Simulation summary

A two-dimensional structure of Ga₂Te₅ (Cmc2₁) (2 layers) was studied in rVV10, where its electron effective mass equals 0.23 m0.

Within r²SCAN, MgZnHg₄Se₆ (Cm) (remark: doubtful: the gap is so narrow that the bands may be inverted) is found to have an electron effective mass of 0.03 m0.

Within r²SCAN, ordered Cd₀.₈Hg₀.₂S₀.₄Te₀.₂Se₀.₄ (Cm) is found to have an electron effective mass of 0.08 m0.

Ba₃RaF₈ (Pm3̄m) was studied in GGA-PBEsol, where its electron effective mass equals 0.47 m0.

Within r2SCAN+D4, ordered CdS₀.₂₅Se₀.₅Te₀.₂₅ (I4̄2m) is found to have an electron effective mass of 0.10 m0.

W2SeTe3 (P21/m) was studied in DFT-LDA (remark: doubtful), where its electron effective mass equals 0.52 m0.

ordered In₀.₂Al₀.₈As₀.₈Sb₀.₂ (R3m) was studied in r2SCAN+SOC, where its electron effective mass equals 0.11 m0.

Within DFT-LDA, YClBr2 (C2/m) (remark: doubtful) is found to have an electron effective mass of 1.50 m0.

Sr₃SeTe₂ (P3̄m1) was studied in DFT-LDA (remark: doubtful), where its electron effective mass equals 0.33 m0.

Within vdW-DF-cx, BaAg₂F₁₂ (P4̄m2) is found to have an electron effective mass of 0.71 m0.

Within mTASK, ordered BeZnTe₀.₅S₁.₅ (Cm) (remark: doubtful) is found to have an electron effective mass of 0.39 m0.

Within TM, ordered Mg₀.₅Cd₀.₂₅Zn₀.₂₅Se (I4̄2m) is found to have an electron effective mass of 0.16 m0.

Within HSE, ordered Cd₀.₂₅Zn₀.₂₅Hg₀.₅S₀.₂₅Te₀.₇₅ (Amm2) is found to have an electron effective mass of 0.07 m0.

ScInN2 (Pmc21) was studied in GGA-PBEsol, where its electron effective mass equals 0.35 m0.

NbPo₂H (R3m) was studied in GGA-PBEsol, where its electron effective mass equals 0.39 m0.

Ba₂SrLa₄O₉ (R3) was studied in r²SCAN, where its electron effective mass equals 0.62 m0.

Within WC, NaMg₂AlS₄ (I4̄2m) is found to have an electron effective mass of 0.26 m0.

Within rVV10, La₂GeI₂ (R3̄m) is found to have an electron effective mass of 0.39 m0.

ordered MoSe₁.₈Te₀.₂ (Cm) was studied in rev-vdW-DF2 (remark: doubtful), where its electron effective mass equals 0.60 m0.

Sr₂NF (Fd3̄m) was studied in GGA-PBEsol, where its electron effective mass equals 0.34 m0.

ordered Fr₂Sb₀.₅As₂.₅ (Cm) was studied in GGA-PBEsol, where its electron effective mass equals 0.39 m0.

YBiO4 (C2/c) was studied in GGA-PBEsol, where its electron effective mass equals 0.31 m0.

Within HSE, In₈Ga₄Sb₉P₃ (Fmm2) is found to have an electron effective mass of 0.03 m0.

A two-dimensional structure of ordered InSe₀.₅S₀.₅ (P6₃mc) (1 layer) was studied in HISS, where its electron effective mass equals 0.23 m0.